Simulation summary

Crystal & Functional & Remark & Result \\
\hline
TiRu deposited on AlN (0001) & r²SCAN & - & interface energy 3.16 J/m² \\
Pm-3m LaAlO3(110) on Fm-3m ZrN(100) & r²SCAN+rVV10 & carriers leaked into the film; an idealized interface; this method failed its lab check & inverse interface capacitance with relaxed ions -0.1 m²/F; added equivalent oxide thickness with relaxed ions 0.0 Å \\
Nb (110) on top of B-terminated rhenium diboride-structured ReB2 (0001) & r²SCAN+rVV10 & this method failed its lab check & work of separation 4.73 J/m²; work of adhesion (at most twice the metal's surface energy) 4.73 J/m²; contact angle 25 degrees \\
Mg2Y deposited on 4H-SiC (000-1) & r²SCAN with HSE06 band edges & this method failed its lab check & electron barrier 1.57 eV; hole barrier 1.57 eV \\
Fm-3m Co2MnSi(111) on R-3m YOF(0001) & r²SCAN+rVV10 with HSE06 band edges & this method failed a lab check: a barrier's change between two metals on one substrate & electron barrier 2.01 eV; hole barrier 4.64 eV \\
film of trigonal PtSe2 (0001) on hexagonal Si3N4 (0001) & r²SCAN+rVV10 & this method failed a lab check: work of separation & work of separation 0.65 J/m² \\
GaN covered by Al0.8B0.2O1.5 & r²SCAN with hybrid band edges & a learned potential made the glass & hole barrier 1.373 eV \\
C2/c V2Se9(110) on F-43m BeTe(110) & r²SCAN+rVV10 & - & work of separation 0.33 J/m²; shortest distance across 2.20 Å; interface dipole -0.23 eV \\
film of D03 Fe3Si (100) on orthorhombic AlInN2 (100) [wurtzite (11-20)] & r²SCAN+rVV10 with HSE06 band edges & this method failed a lab check: a barrier's change between two metals on one substrate & electron barrier 0.75 eV; hole barrier 1.76 eV \\
ZrZn deposited on AlGaN2 (0001) & r²SCAN & - & interface energy 0.06 J/m² \\
monolayer MoSi2N4 contacted by VTe2 & r²SCAN+rVV10 & - & unrelaxed work of separation 0.299 J/m²; spacing 3.60 Å; work function of the contact 4.694 eV; change of vacuum level on adding the sheet -0.137 eV \\
vertical ZrSeS/PtSeS heterostructure of monolayers & r²SCAN+rVV10 & - & binding energy 14.12 meV/Å²; spacing 3.283 Å; interface dipole -0.014 eV \\
HfMo2 deposited on AlN (10-10) & r²SCAN with HSE06 band edges & this method failed its lab check & electron barrier 2.51 eV; hole barrier 3.10 eV \\
Pm-3m Ti3AlN(110) on Pnma LaRhO3(001) & r²SCAN+rVV10 & this method failed a lab check: work of separation & work of separation 5.29 J/m² \\
Co3Mg/ZrO2 & r²SCAN & a learned potential made the glass; this method failed a lab check: effective work function on HfO₂ & effective work function 3.580 eV \\
rhombohedral Al2O3 (01-12)/trigonal GeO2 (10-11) junction & r²SCAN+rVV10 with HSE06 band edges & - & valence offset (film less substrate) 0.60 eV; conduction offset (film less substrate) 3.37 eV \\